Simulation summary

According to vdW-DF-C09, FeLiN in P63mc (uniaxially strained by +1.5% along [0001]) (remark: doubtful: the gap is so narrow that the bands may be crossed or inverted) has a calculated E_gap of 0.13 eV.
According to DFT (PBEsol), CrV3 in Fm-3m has a calculated E_gap of 0.00 eV.
According to optB86b-vdW, Ge7Si in C2/m (+0.5% biaxial strain in the (001) plane) has a calculated E_gap of 0.14 eV.
According to DFT (PBEsol), Zr3Si3N8 in P-6 has a calculated E_gap of 2.04 eV.